Calculated properties

Crystal	Space group	Case	Theory	Remark	Substitution energy [eV]
Sn5Na	P-421m	point defect W_Na, on 1 of 4 sublattice sites	MACE-MPA-0 (machine-learned potential)	-	3.72
SnAu5	R32	point defect Sb_Sn, on 1 of 4 sublattice sites	DFT (PBE)	doubtful: it includes the strain energy of another functional's geometry	0.39
Mo4Ta	I4/m	point defect Zr_Ta, on 1 of 5 sublattice sites	DFT-LDA	doubtful	0.38
SnBi2PbO6	R3	point defect Zr_Bi (site 2 of 2), on 1 of 8 sublattice sites	WC	doubtful: it includes the strain energy of another functional's geometry	-5.16
4H-silicon carbide	P63mc	point defect Ga_Si (site 2 of 2), on 1 of 16 sublattice sites	PBE+D3	doubtful: it includes the strain energy of another functional's geometry	2.54
Ag3ClBr2	P-3m1	Zn substituting for Ag (next to 3 Br and 3 Cl), 1 in 12	revPBE+D3(BJ)	doubtful: it includes the strain energy of another functional's geometry	0.31
ordered SnS1.25Se0.75	R3m	point defect Bi_Sn (next to 3 S and 3 Se), on 1 of 8 sublattice sites	BLYP	doubtful: it includes the strain energy of another functional's geometry	0.69
ordered Ge0.5Si0.5O2	Cmmm	point defect B_Si, on 1 of 4 sublattice sites	DFT (PBEsol)	doubtful	5.25
GaAl2N3	I4/mmm	point defect C_N (next to 2 Al and 4 Ga), on 1 of 15 sublattice sites	DFT (r2SCAN)	doubtful: it includes the strain energy of another functional's geometry	4.00
LaLi3CSe	Cm	point defect As_Se, on 1 of 4 sublattice sites	PBE+D3(BJ)	-	1.93
Nb2TaZrN4	P3m1	point defect Sb_Ta, on 1 of 4 sublattice sites	DFT (r2SCAN)	doubtful: it includes the strain energy of another functional's geometry	6.60
iridium disulfide (IrS2)	Pnma	point defect As_S (site 4 of 4), on 1 of 32 sublattice sites	SevenNet-0+D3(BJ) (machine-learned potential)	-	0.19